am-InGaZnO₄ with a surface OH concentration of 6.9 per nm², N atom (in C3H10NOSn; bonded to 2 C and Sn, and to Ga of the surface) of the adsorbed product of the step O-SnMe(NMe2)2* + H2O → O-SnMe(NMe2)(OH)* + HNMe2 (earlier: SnMe(NMe2)3 binds at O-H and loses NMe2 as HNMe2), surface coverage 0.86 nm⁻² by r²SCAN+rVV10 (remark: one small patch, and a learned potential made the glass; the surface is metastable, as it has a lower form; the product may have lower forms) => r(N-C) 1.48 angstrom, r(N-Sn) 2.19 angstrom, d(N–Ga_surf) 2.00 angstrom, height z (z = 0 at the top heavy atom of the adsorbate-free surface) 0.5 angstrom
bare (110)-oriented molybdenum surface, N atom (bonded to 2 C and W) of intact adsorbed W(NtBu)2(NMe2)2, surface coverage 0.65 nm⁻² by r²SCAN+rVV10 (remark: partly dissociated, with a bond stretched by over 18%; at best metastable, as a reacted form is lower) => r(N-C) 1.45 angstrom, r(N-W) 1.99 angstrom, height z (z = 0 at the top heavy atom of the adsorbate-free surface) 3.7 angstrom